First-principles data

With HSE06 ΔSCF on r2SCAN+rVV10 geometries, we obtain for an In atom (in CH3In; bonded to C, and to 2 N of the surface) of reacted InMe3 (split into CH3In (on N) and 2 × CH3 (on Si)) on bare (10-10) face of beta-Si3N4 (at a coverage of 0.76/nm²) (remark: not checked against measurements; other products may be lower) a ΔCEBE(In 3d5/2) relative to In bonded to 3 C in gas-phase InMe3 of 1.03 eV.
Calculations on an In atom (in C2H6In; bonded to 2 C, and to 2 F of the surface) of reacted InMe3 (split into C2H6In (on Al and F) and CH3 (on Al)) on AlN(0001) with a 3:4 ratio of adsorbed F to top-layer Al (at a coverage of 1.00/nm²) with HSE06 ΔSCF on r2SCAN+rVV10 geometries (remark: not checked against measurements; the slab has an unscreened polarization field; other products may be lower) yield a ΔCEBE(In 3d5/2) relative to In bonded to 3 C in gas-phase InMe3 of 1.40 eV.
Calculations on a surface In atom (bonded to 2 P, and to O of the adsorbate; 0.6 Å below the adsorbate-free surface's top heavy atom) beside reacted RuO4 (split into O3Ru (on In and P) and O (on In and P)) on bare InP(110) (coverage 0.68 per nm²) with r2SCAN ΔSCF on r2SCAN+rVV10 geometries (remark: its lab check passed, but had no case like this; other products may be lower) yield an In 3d5/2 core-level shift with respect to the substrate line of 0.84 eV, an initial-state contribution to the substrate-referenced indium 3d5/2 binding-energy shift of 0.52 eV and a final-state component of the In 3d5/2 CLS (referenced to the substrate line) of 0.32 eV.
With PBEsol ΔSCF on r2SCAN+rVV10 geometries, we obtain for a surface In atom (bonded to 4 O, and to Cl of the adsorbate; 1.6 Å below the adsorbate-free surface's top heavy atom) beside reacted HfCl4 (split into Cl3Hf (on In and O) and Cl (on In)) on hydroxylated bixbyite In2O3(111), with 3.4 bridging OH per nm² (coverage 0.56 per nm²) (remark: its lab check passed, but had no case like this; other products may be lower) an In 3d5/2 core-level shift with respect to the substrate line of 0.49 eV.
With r2SCAN ΔSCF on r2SCAN+rVV10 geometries, we obtain for an In atom (bonded to O of the surface) of adsorbed InCp (with a ligand detached from its metal) on bare a-InGaZnO4 (at a coverage of 0.86/nm²) (remark: not checked against measurements; one small patch, and a learned potential made the glass; partly dissociated, with a bond stretched by over 18%) a core-level In 3d5/2 binding-energy shift (relative to In bonded to 5 C in gaseous InCp) of 0.37 eV, an initial-state part of the In 3d5/2 shift (relative to In bonded to 5 C in gaseous InCp) of 1.50 eV and a final-state (screening) part of the In 3d5/2 shift (relative to In bonded to 5 C in gaseous InCp) of -1.13 eV.
Calculations on an In atom (bonded to 3 I, and to 3 O of the surface) of intact adsorbed InI3 on α-Al2O3 (0001) (hydroxylated, bridging OH: 15.3 nm⁻²) (at a coverage of 0.73/nm²) with r2SCAN ΔSCF on r2SCAN+rVV10 geometries (remark: not checked against measurements) yield an In 3d5/2 XPS peak shift in binding energy, referenced to In with 3 bonded I neighbours in InI3 vapour of -3.23 eV, an initial-state In 3d5/2 chemical shift referenced to In bonded to 3 I atoms in the free InI3 molecule of -2.50 eV and a core-hole screening part of the In 3d5/2 CLS relative to In coordinated to 3 I in an isolated InI3 molecule of -0.73 eV.
With r2SCAN ΔSCF on r2SCAN+rVV10 geometries, we obtain for an In atom (in C2H6In; bonded to 2 C, and to As of the surface) of the adsorbed product of the step InMe3 → InMe2* + Me* on InAs(110) (clean surface) (at a coverage of 0.64/nm²) (remark: its lab check passed, but had no case like this; the product may have lower forms) an In 3d5/2 core-level shift with respect to the substrate line of 0.61 eV, an initial-state contribution to the substrate-referenced indium 3d5/2 binding-energy shift of 0.01 eV and a final-state component of the In 3d5/2 CLS (referenced to the substrate line) of 0.60 eV.
With HSE06 ΔSCF on r2SCAN+rVV10 geometries, we obtain for a surface In atom (bonded to 3 As, and to Cl of the adsorbate; 0.5 Å below the adsorbate-free surface's top heavy atom) beside intact adsorbed MoO2Cl2 on bare In0.5Ga0.5As(110) (coverage 0.69 per nm²) (remark: its lab check passed, but had no case like this; the alloy is an ordered stand-in) an In 3d5/2 core-level shift with respect to the substrate line of 0.22 eV.
With PBEsol ΔSCF on r2SCAN+rVV10 geometries, we obtain for an In atom (in C2H6In; bonded to 2 C, and to Ge of the surface) of the adsorbed product of the step Ge-H* + InMe3 → Ge-InMe2* + CH4 on Ge(100)-(2×1), with one H on each dimer atom (coverage 0.78 per nm²) (remark: not checked against measurements; the product may have lower forms) a ΔCEBE(In 3d5/2) relative to In bonded to 3 C in gas-phase InMe3 of -1.40 eV.
With PBEsol ΔSCF on r2SCAN+rVV10 geometries, we obtain for an In atom (in C6H18ClInSbSi2; bonded to Cl and Sb, and to 2 O of the surface) of the adsorbed product of the step O-InCl2* + Sb(SiMe3)3 → O-InCl(Sb(SiMe3)2)* + SiMe3Cl (earlier: InCl3 monomer binds at O-H and loses Cl as HCl) on α-cristobalite SiO2(101) with 4.9 single silanols per nm² (coverage 0.61 per nm²) (remark: not checked against measurements; the product may have lower forms; less sure, as electrons probably drifted into a level that the hole pulls down) an In 3d5/2 XPS peak shift in binding energy, referenced to In with 3 bonded Cl neighbours in InCl3 vapour of -2.45 eV.